Calculated properties

r2SCAN meta-GGA predicts that Au9AgIn2 (space group P4/mmm, no. 123) has a mean density of states in a window of roughly ±0.4 eV centred on EF of 0.305 states/eV per atom.
DFT-LDA gives MnAu2Ag6 (space group P-1, no. 2) (remark: doubtful: it includes the strain energy of another functional's geometry) a ΔHf of 0.1 eV atom⁻¹.
DFT-LDA gives TiNb3CN3 (space group P3m1, no. 156) (uniaxially strained by -3.6% along [11-20]) a mean density of states in a window of roughly ±0.2 eV centred on EF of 0.399 states/eV per atom.
MACE-MPA-0 (machine-learned potential) predicts that AlSiTaO6 (space group P4_2nm, no. 102) (remark: without LO-TO splitting) has a highest optical phonon frequency at Γ of 880 1/cm.
r²SCAN+D3(BJ) predicts that C18H10Br2N2O4 (space group P2_1/c, no. 14) (under an applied pressure of 2 GPa) has a lattice parameter a of 11.71 angstrom, a lattice constant b of 4.745 angstrom, a cell length c of 13.53 angstrom, a density of 2.219 g/cc, a mean nearest-neighbor separation of 1.210 angstrom and a volume change of -9.783 %.
DFT (PBEsol) predicts that NiAs-type CrTe (space group P63/mmc) has a density of 7.120 g/cc, a mean nearest-neighbor separation of 2.763 angstrom, a lattice parameter a of 4.038 angstrom, a cell length c of 5.932 angstrom and a mean Te-site bond distance (CN = 6) of 2.763 angstrom. As measured, it has a = 3.98, c = 6.21 Å (NiAs type (B8)).
r²SCAN+rVV10 gives VMo2TaO8 (space group P3m1, no. 156) a ΔHf of -2.2 eV atom⁻¹.
HSE06 hybrid DFT gives NaAc2RuSe6 (space group Fm-3m, no. 225) (remark: not the ground state; doubtful: it includes the strain energy of another functional's geometry) a ΔHf of -1.1 eV atom⁻¹.
DFT (PBEsol) predicts that CrMo3C2N2 (space group P3m1, no. 156) has a ΔHf of -0.4 eV atom⁻¹.
HSE06 hybrid DFT gives ordered In0.75Ga0.25P0.25As0.75 (space group Cm, no. 8) a calculated band gap Eg of 0.7 eV.
rVV10 gives C8H4N2 (space group P2_1/c, no. 14) (under an applied pressure of 4.5 GPa) a hole effective mass mh* harmonically averaged over directions of 1.091 m₀.
SOGGA predicts that Pb2Lu2O5 (space group P4/mmm, no. 123) (with the lattice vectors of Ba2Lu2O5) has a hole effective mass mh* harmonically averaged over directions of 0.521 m₀, an elastic tensor component C11 of 88.49 GPa, an elastic tensor component C12 of 164.7 GPa, an elastic tensor component C13 of 56.32 GPa and an elastic tensor component C33 of 112.6 GPa.
SCAN predicts that BaGa2Se4 (space group Cccm, no. 66) (+0.75% biaxial strain parallel to (010)) has a hole effective mass mh* harmonically averaged over directions of 0.652 m₀.
r2SCAN meta-GGA predicts that Ca4PbBi2O2 (space group Pmm2) has a CBM effective mass of 0.26 m₀.
DFT (PBEsol) gives Sr4CaHg (space group P4/mmm) an elastic tensor component C33 of 21.05 GPa, an elastic tensor component C44 of 12.23 GPa, a Poisson's ratio (Voigt–Reuss–Hill average) of 0.277, a polycrystalline longitudinal elastic wave velocity vl of 2.746 km/s, a transverse acoustic velocity vT in polycrystalline form of 1.524 km/s and a Debye temperature derived from elastic moduli of 144.8 K.
SevenNet-l3i5 (machine-learned potential) gives V2Ta3Mo2C7 (space group R3m, no. 160) an atomic volume of 10 Å³ per atom.
DFT (PBEsol) gives VRu3 (space group Imm2, no. 44) a calculated band gap Eg of 0.0 eV.
SOGGA11 gives Au8Zn2Tl (space group C2/m, no. 12) a ΔHf of -0.1 eV atom⁻¹.
DFT (PBEsol) predicts that ordered Mg0.5Cd0.25Zn0.25O (space group Pm, no. 6) has a CBM effective mass of 0.24 m₀.
HSE06+D3(BJ) gives Nb2Se (space group P4/nmm, no. 129) (-2% biaxial strain parallel to (001)) a calculated band gap Eg of 0.0 eV.
r2SCAN meta-GGA predicts that Sr6Pt2Au (space group P-31m, no. 162) (+2.4% (0001) biaxial strain, out-of-plane dimension fixed) has a mean nearest-neighbor separation of 3.070 angstrom, a smallest first-neighbour distance of strontium of 3.049 angstrom and a maximum first-shell bond length around strontium of 3.238 angstrom.
HSE06 hybrid DFT gives Li2MgSiS2Te2 (space group C2) an atomic volume of 24 Å³ per atom.
TPSS predicts that HfNi2Si2 (space group I4/mmm) (+0.5% uniaxial strain along [110]) has a mean density of states in a window of roughly ±0.2 eV centred on EF of 0.509 states/eV per atom.
r2SCAN meta-GGA gives MoFe7 (space group P-6m2, no. 187) (remark: doubtful: it relaxed to a cell whose proportions differ from the given one's by over 8%) an atomic volume of 12 Å³ per atom.
DFT (PBEsol) gives Sn3Si6C (space group Imm2, no. 44) (+1% (001) biaxial strain, out-of-plane dimension fixed) a calculated band gap Eg of 0.0 eV.
DFT (PBEsol) gives AuNiAl2 (space group P3m1, no. 156) a mean density of states in a window of roughly ±0.2 eV centred on EF of 0.401 states/eV per atom.
DFT-LDA gives Cs3KRb2S6 (space group Imm2, no. 44) (remark: doubtful: it includes the strain energy of another functional's geometry) a ΔHf of -1.0 eV atom⁻¹.
rev-vdW-DF2 gives Hf2SnS5Se (space group P3m1, no. 156) a strong-absorption onset (α = 10 μm⁻¹) of 1.752 eV, a reflectance at 589 nm of 40.31 %, a refractive index n (λ = 589 nm) of 3.937, an optical extinction coefficient at a wavelength of 589 nm of 1.416, a refractive index n (λ = 193 nm) of 2.325 and an optical extinction coefficient at a wavelength of 193 nm of 2.404.
GAM gives InSbTe2 (space group P4/mmm) an elastic tensor component C12 of 26.34 GPa and an elastic tensor component C44 of 13.50 GPa.
MACE-MPA-0 (machine-learned potential) predicts that NiFe (space group Pm-3m, no. 221) has a ΔHf of 0.1 eV atom⁻¹.
r2SCAN meta-GGA gives Hf6WSi (space group Pm-3, no. 200) a ΔHf of 0.0 eV atom⁻¹.
HSE06 hybrid DFT predicts that HgZn4S2Se3 (space group R3m) (-0.8% biaxial strain in the (10-10) plane) has an ε⊥ (normal to the (10-10) plane) of 0.714 %.